ωB97X-D3(BJ) gives the product complex of the gas-phase protolysis V(N(CH3)2)4 + HCOOH → V(N(CH3)2)3(HCOO) + HN(CH3)2 (doublet) an interatomic distance R(V-N) for the bond cleaved during the reaction of 2.35 Å, a Mayer bond index of the V-N bond that the reaction cleaves of 0.29, an interatomic distance R(H-O) for the bond cleaved during the reaction of 2.27 Å, a Mayer bond index of the H-O bond that the reaction cleaves of 0.00, a V–O distance (bond formed in the reaction) of 2.22 Å and a Mayer bond order of the new V–O bond made by the reaction of 0.83.